DFT results

Formula & Case & Method & Remark & log10 of the rate constant in s⁻¹ for passage from the adsorbed state through the TS at 25 °C & log10 of the rate constant in s⁻¹ for passage from the adsorbed state through the TS at 250 °C & log10 of the rate constant in s⁻¹ for passage from the adsorbed state through the TS at 600 °C \\
\hline
hydrogen-passivated Si0.5Ge0.5(100)-2×1 surface with a single H bonded to every dimer atom & etch step (*GeH)(*Si)2Si(OH) + H2O(g) + H2O(g) → (*Si)2Si(OH)2 + *GeH2 + H2O(g) (H2O breaking the Si-Ge dimer bond, with a second H2O as the proton's relay), scission of the 2.47 Å bond at the Si center initially coordinated by one O (1.66 Å), two Si (2.35, 2.36 Å) and one Ge (2.47 Å), 1.22 nm² cell & transition-state theory on rev-vdW-DF2//r2SCAN+rVV10 & r2SCAN+rVV10 missed its lab check on barriers; one random arrangement of the alloy; the saddle may be that of another motion & -3.2 & 3.0 & 6.2 \\